Calculated properties

| crystal | symmetry | case | functional | remark | result |
|---|---|---|---|---|---|
| Mo1 Nb1 Ru1 | P3m1, #156 | - | PBEsol | - | density of states within about 0.2 eV of the Fermi level 1.230 states/eV per atom; mean Fermi velocity 3.797 10⁵ m/s; shear modulus (Hill average) 97.93 GPa; Young's modulus (Hill average) 260.7 GPa; elastic constant C11 395.3 GPa; elastic constant C12 229.0 GPa |
| ordered GeS0.2Se0.4Te0.4 | Cm, #8 | - | PBEsol | doubtful: the gap is so narrow that the bands may be inverted | electron effective mass 0.11 m_e |
| Ge2 Sb1 Sc1 Se5 | R3m, #160 | - | rVV10 | - | shear modulus (Hill average) 15.46 GPa; Young's modulus (Hill average) 40.24 GPa; elastic constant C11 71.06 GPa; elastic constant C12 29.37 GPa; elastic constant C13 21.46 GPa; elastic constant C33 37.08 GPa |
| Ag1 As1 Na2 Se4 | I-4, #82 | - | HSE06 | - | calculated smallest direct gap 1.623 eV; hole mass (harmonic mean over directions) 1.121 m_e |
| Au1 Ba2 | P-3m1, #164 | - | WC | - | formation energy -0.40 eV/atom |
| Pt2Mo-type VNi2 | - | -2.4% biaxial (001) strain at constant perpendicular cell length | MEAM (force field) | doubtful: it relaxed to a cell whose proportions differ from the given one's by over 8%; without LO-TO splitting | highest zone-center phonon 406 cm-1 |
| WAgPtNi | I-4m2 | on the lattice of WRhPtNi | optB86b-vdW | - | calculated band gap 0.00 eV |
| Hf1 N3 Nb1 Ti1 | I4mm, #107 | - | SG4 | - | volume 10.5 Å³/atom |
| Ga5PAs3Sb | R3m | - | HSE06 | - | calculated band gap 0.42 eV |
| Mg1 Rh1 Sc1 Sn1 | F-43m, #216 | - | HSE06 | without LO-TO splitting | highest zone-center phonon 252 cm-1 |
| YScCdAg | F-43m | - | RPA@r²SCAN | - | formation energy -0.29 eV/atom |
| Ba2 La1 O6 Ru1 | R-3, #148 | ε_[11-20] = +1%, uniaxial | WC | not the ground state; doubtful: the gap is so narrow that the bands may be crossed or inverted | calculated band gap 0.07 eV |